Task: estimate the rSCAN result for As4GeS8 (F-43m) (at 3 GPa).
Answer: strong optical absorption onset E_onset at 10 μm⁻¹ 1.874 eV, reflectance at 589 nm 39.20 %, n at 589 nm 4.177, k at 589 nm 0.823, n at 193 nm 1.684 and k at 193 nm 2.210

Task: estimate the M08-SO result for SrCuSF (P4/nmm) (-1.2% uniaxial strain along [001]).
Answer: strong optical absorption onset E_onset at 10 μm⁻¹ 5.996 eV, reflectance at 589 nm 11.06 %, n at 589 nm 1.997, k at 589 nm 0.000, n at 193 nm 2.592 and k at 193 nm 0.278

Task: estimate the GW (G0W0@r2SCAN) result for Li3TaO4 (No. 217).
Answer: strong optical absorption onset E_onset at 10 μm⁻¹ 7.462 eV, reflectance at 589 nm 9.065 %, n at 589 nm 1.861, k at 589 nm 0.000, n at 193 nm 2.211 and k at 193 nm 0.000

Task: estimate the HSEsol result for RbIF6 (No. 166).
Answer: strong optical absorption onset E_onset at 10 μm⁻¹ 5.065 eV, reflectance at 589 nm 5.729 %, n at 589 nm 1.629, k at 589 nm 0.000, n at 193 nm 0.895 and k at 193 nm 0.002

Task: estimate the HSE06 result for Cs6OSe2 (No. 164) (at 0.5 GPa).
Answer: strong optical absorption onset E_onset at 10 μm⁻¹ 3.603 eV, reflectance at 589 nm 12.26 %, n at 589 nm 2.078, k at 589 nm 0.000, n at 193 nm 1.517 and k at 193 nm 1.086

Task: estimate the TM result for MgB2GeO6 (R-3).
Answer: strong optical absorption onset E_onset at 10 μm⁻¹ 5.881 eV, reflectance at 589 nm 9.073 %, n at 589 nm 1.862, k at 589 nm 0.000, n at 193 nm 2.246 and k at 193 nm 0.297

Task: estimate the HSE06 result for Cu3AgZn2Si2Te8 (No. 5) (+1% biaxial strain in the (010) plane).
Answer: strong optical absorption onset E_onset at 10 μm⁻¹ 1.824 eV, reflectance at 589 nm 32.55 %, n at 589 nm 3.449, k at 589 nm 0.813, n at 193 nm 1.987 and k at 193 nm 2.227

Q: What does r2SCANh give for Na2TaVS4 (P-6m2)?
A: The strong optical absorption onset E_onset at 10 μm⁻¹ is 1.752 eV, the reflectance at 589 nm is 42.66 %, the n at 589 nm is 4.104, the k at 589 nm is 1.607, the n at 193 nm is 1.952 and the k at 193 nm is 1.726.

Task: estimate the PBEsol result for Ca3MgS4 (No. 65).
Answer: strong optical absorption onset E_onset at 10 μm⁻¹ 3.407 eV, reflectance at 589 nm 19.66 %, n at 589 nm 2.593, k at 589 nm 0.000, n at 193 nm 2.376 and k at 193 nm 1.951

Q: What does HSE06+D3 give for Kr (Fm-3m)?
A: The strong optical absorption onset E_onset at 10 μm⁻¹ is 9.216 eV, the reflectance at 589 nm is 2.283 %, the n at 589 nm is 1.356, the k at 589 nm is 0.000, the n at 193 nm is 1.434 and the k at 193 nm is 0.000.
In experiments on Kr (solid, Fm-3m), the refractive index is 1.346 (at 546.1 nm, solid at the triple point).

Q: What does HSE06 give for CaSn2S3 (No. 164) (at 3 GPa)?
A: The strong optical absorption onset E_onset at 10 μm⁻¹ is 2.282 eV, the reflectance at 589 nm is 34.67 %, the n at 589 nm is 3.841, the k at 589 nm is 0.292, the n at 193 nm is 1.407 and the k at 193 nm is 2.470.

Q: What does r2SCAN give for Ti2PtNiSi2 (R3m)?
A: The strong optical absorption onset E_onset at 10 μm⁻¹ is 1.595 eV, the reflectance at 589 nm is 54.84 %, the n at 589 nm is 5.805, the k at 589 nm is 2.259, the n at 193 nm is 2.020 and the k at 193 nm is 2.389.